DFT results

formula, symmetry, case, functional, remark, formation energy E_f [eV]
CsK2InCl6, R3, "neutral In interstitial, 40-atom cell, from the pure elements", LDA, doubtful: it includes the strain energy of another functional's geometry, 1.01
MgZnHfO4, Imma, "neutral Zn-on-Mg antisite, 28-atom cell, from the pure elements", GGA-PBEsol, -, 2.84
B6 Ca1 W2, No. 71, "neutral point defect V(B) (3-fold site), 27-atom cell, from the pure elements", rev-vdW-DF2, doubtful: it includes the strain energy of another functional's geometry, 2.68
In3 Ir1, No. 63, "neutral point defect V(In) (3-fold site), 24-atom cell, In-rich", GGA-PBEsol, -, 1.56
La8 P4 S3, No. 12, "neutral point defect V(S) (site 1 of 2), 30-atom cell, from the pure elements", LDA, doubtful: it includes the strain energy of another functional's geometry, 5.22
Mg2VI6, P-31m, "neutral I vacancy, 27-atom cell, from the pure elements", r²SCAN+D3(BJ), -, 3.78
InAl5As5Sb, Cm, "neutral In interstitial, 36-atom cell, from the pure elements", HSE, doubtful: it includes the strain energy of another functional's geometry, 3.38
As3 Sc5, No. 193, "neutral point defect Asᵢ, 32-atom cell, As-rich", r²SCAN, -, -1.53
In3 O2 Sr7, No. 10, "neutral point defect V(In) (next to 12 Sr), 24-atom cell, from the pure elements", LDA, -, 3.02
Ti5Te4, I4/m, "neutral Ti vacancy (12-fold site), 27-atom cell, Ti-rich", LDA, doubtful: it includes the strain energy of another functional's geometry, 1.98
Sr2ScRuO6, R-3, "neutral O interstitial, 30-atom cell, from the pure elements", r²SCAN, not the ground state, 1.46
B1 Ga1 La1 Ni3, No. 162, "neutral point defect Ni(B), 36-atom cell, from the pure elements", HSE, doubtful: it includes the strain energy of another functional's geometry, 2.08
Br3 Y1, -, "neutral point defect V(Br) in a sheet, 32-atom cell, Br-rich", GGA-PBEsol, doubtful: the cell's symmetry or starting geometry may have kept it from a lower structure, 4.11
Fe3 Ni7 Pd1 Pt1, No. 25, "neutral point defect Pd(Fe) (next to 10 Ni and 2 Pt), 48-atom cell, from the pure elements", r²SCAN+rVV10, doubtful: it includes the strain energy of another functional's geometry, 0.70
Ba1 Cr2 O8 Zn1, No. 148, "neutral point defect V(Cr), 36-atom cell, from the pure elements", GGA-PBEsol, -, 14.54
La2Cu2GeSn, P-6m2, "neutral Sn-on-Ge antisite, 24-atom cell, from the pure elements", PET-OMAD-S (machine-learned potential), -, 0.18